DFT results

Formula, System, Method, Remark, Result
methylated amorphous SiO2 with 2.8 Si-CH3/nm² and 1.4 OH/nm² (model of SiOCH), "reaction O-H* + AlMe2(OiPr) → O-AlMe(OiPr)* + CH4 (AlMe2(OiPr) = isopropoxodimethylaluminium), 1.45 nm² cell", rev-vdW-DF2//r²SCAN+rVV10, not checked against measurements; one patch of a glass that a learned potential made; the slab may have a lower form, adsorbed-product state energy with respect to the isolated reactants -2.32 eV; overall energy change of reaction from isolated reactants to isolated products -2.16 eV; E_des of the gaseous product 0.16 eV
decomposition of surface-bound CH4 to surface-bound CH3 and H on Ir(111) with 5.8 coadsorbed CH3C per nm², 1.03 nm² cell, r²SCAN+rVV10//rev-vdW-DF2, not checked against measurements, reaction energy for separately adsorbed reactants and products 0.00 eV
"H-transfer step from adsorbed CHOH to the Mo(321) surface, CHOH* → HCO* + H*", -, rev-vdW-DF2, not checked against measurements, reaction energy for separately adsorbed reactants and products -1.49 eV
dissociation of adsorbed N2H4 into 2 adsorbed NH2 on Ru(10-15), -, rev-vdW-DF2, not checked against measurements, reaction energy for separately adsorbed reactants and products -2.42 eV
a-Na2Si2O5, "reaction Si-O + H2O → Si-OH + H-O of one molecule with one Si-O bond, at one 1.57 Å bond picked for a low transition state, with the attacked Si bonded to 4 O, and the leaving O to 1 Si and 3 Na at angles of 92°, 100° and 147° to the bond", rev-vdW-DF2 on r²SCAN+rVV10 geometries, the same calculation in r2SCAN+rVV10 missed its lab check on reaction energies; a learned potential made the glass; other bonds change too; the search is unsure in glasses with a metal; the attacked bond doesn't fully break, "reaction energy ΔE referenced to the isolated molecule and the bare glass, negative if favorable -0.71 eV"
elementary step CoH(PF3)* + * → CoH* + PF3* on Co(0001), -, r²SCAN+rVV10//rev-vdW-DF2, this method puts whole depositions too far uphill; a ligand is bound by another atom than usual, reaction energy for separately adsorbed reactants and products 0.06 eV
chlorine loss from adsorbed SiClF3 (SiClF3* → SiF3* + Cl*) on the Mo/Si-terminated (110) slab of tetragonal MoSi2, -, optB88-vdW//rev-vdW-DF2, not checked against measurements, reaction energy for separately adsorbed reactants and products -1.25 eV
hydroxylated monoclinic ZrO2(-111) with 4.5 bridging OH nm⁻², "reaction Ru(dmbd)(CO)3 → RuC9H10O3* (in which its C bonds to the surface's O; Ru(dmbd)(CO)3 = tricarbonyl(2,3-dimethylbutadiene)ruthenium), 1.33 nm² cell", r²SCAN+rVV10, not checked against measurements, "ΔEr for forming the adsorbed products from the non-interacting reactants, with the surface annealed -0.84 eV"